compound	space group	method	atomic volume [Å³/atom]
Li2HgZn	F-43m	r²SCAN+rVV10	15.7
cubic ScMnNi2	No. 225	DFT (r2SCAN)	14.0